Computed values

Formula & Symmetry & Case & Method & Remark & Cell spin magnetic moment [Bohr magnetons] & Largest atomic spin magnetic moment [Bohr magnetons] \\
\hline
MnCO3 & P2/c & neutral C vacancy, 40-atom cell & LC-ωPBE & not the ground state & 36 & 4.627 \\
MgCdZnO3 & P-4m2 & neutral Zn vacancy, 48-atom cell & vdW-DF-C09 & - & 2 & 0.442 \\